R-3 ZnPdF6(01-12) on R-3c Al2O3(01-12) was studied in r2SCAN+rVV10 with HSE06 band edges, where its valence band offset of the film with respect to the substrate equals -0.599 eV and its conduction band offset of the film with respect to the substrate equals -4.89 eV.

Within HSE06 + spin-orbit coupling, the Hg$_{0.6875}$Zn$_{0.3125}$Se$_{0.25}$Te$_{0.75}$/Hg$_{0.375}$Cd$_{0.625}$Se$_{0.625}$Te$_{0.375}$ heterojunction grown on CdTe(001) (remark: a layer has next to no gap) is found to have a conduction band offset of the second layer with respect to the first layer of 0.0378 eV, a valence band offset of the first layer with respect to the second layer of 0.306 eV, a calculated energy gap of the first layer of 0.0489 eV and a calculated energy gap of the second layer of 0.393 eV.

CaI$_{2}$(0001) deposited on WS$_{2}$(0001) was studied in r2SCAN+rVV10 with HSE06 band edges, where its valence band offset of the film with respect to the substrate equals -1.36 eV and its conduction band offset of the film with respect to the substrate equals 1.41 eV.

Lu$_{2}$AgGa$_{3}$ intermetallic (P3m1) was studied in r2SCAN+rVV10, where its work of adhesion to Cu(111) (r2SCAN+rVV10) equals 2.62 J/m² and its W$_{ad}$/W$_{coh}$ with Cu(111) (r²SCAN+rVV10) equals 0.70.